Simulation summary

- orthorhombic BaTaSbO5 [Pnma]: r2SCAN average surface energy γ_avg of the Wulff particle 0.57 J m-2, Wulff area ratio A_{hkl}/A_total for the dominant form 47 %, flatness of the Wulff construction 1.98, equilibrium crystal shape (ECS) elongation 1.15, particle sphericity from the Wulff construction 0.81, ΔEf (5 nm particle) -2.579 eV per atom
- hexagonal TbPtP [P-6m2], H in an interstitial position: r2SCAN (remark: 4f moments left out) E_bind (single H interstitial) 0.08 eV, volume change on inserting one H atom 2.5 Å^3, change in the cell's net magnetic moment due to a single hydrogen interstitial 0.00 Bohr magnetons
- orthorhombic Ca2CeO4 [Pbam], (010)-oriented surface: r2SCAN ionization potential 4.8 eV
- triclinic Cr2BrCl4F [P1]: r2SCAN+rVV10 (remark: the magnetic order is undecided) net magnetization 0.8 μ_B/atom
- HfO2: polar orthorhombic HfO2 with 2 Si and 2 H added, and 2 Hf removed, structure 80146b: our DFT code (PBEsol) net change in energy since the start -2.39 eV
- tetragonal LiCd2InTe4 [I-42m]: r2SCAN+rVV10 mass density 5.30 g/cc, crystal binding energy relative to isolated atoms 2.75 eV per atom
- NiSe2 [Fd-3m]: r2SCAN+rVV10 mass density 6.14 g/cc, energy above the lowest-energy combination of other phases 29 meV/atom, crystal binding energy relative to isolated atoms 3.75 eV per atom, DOS at EF 0.40 per eV per atom; vs observed: NiSe2 (pyrite, Pa-3): density 6.72 g/cm³ (powder, 298 K, pycnometry)
- hexagonal CeCuPb [P6_3mc]: r2SCAN maximum on-site magnetic moment 1.03 Bohr magnetons, magnetization 0.00 T, absolute value of the spin polarization at EF 0.0 %, energy by which FM order is favored over the best competing order -7 meV per magnetic atom
- rhombohedral ScHf2S6 [R-3m], (0001)-oriented surface: r2SCAN surface formation energy 0.0 J m-2
- Pt5In12 [Cmmm], (010) surface: PBE electron work function 3.7 eV
- MgCo6P4 [P-6m2]: r2SCAN mass density 6.79 g/cc, crystal binding energy relative to isolated atoms 4.50 eV per atom, DOS at EF 0.40 per eV per atom
- Br|Si3|CH3 with 10×10¹² electrons per cm²: VASP (PBE, rigid bands) Stark-effect gap shift ΔEg 24 meV, gate bias (VG) 0.833 V, capacitance-equivalent thickness (CET) 1.49 nm
- GaAs, doped with 10^20.35 cm⁻³ Be, grown at 900 °C with anion share 0.5: VASP (PBEsol with hybrid band edges) (remark: in holes, at the solubility limit) doping limit in cm⁻³ (log10) 20.10
- cubic LiY2Os [Fm-3m]: r2SCAN+rVV10 formation energy -0.2 eV per atom
- Si(111) surface with 2/3 ML OCH3 and 1/3 ML F at a strain of +1%: PBEsol energy of grafting -0.606 eV per site
- S-doped Al38Ga10N48: HSE (32% exact exchange) mixing energy with respect to the strain-free binaries 7 meV per cation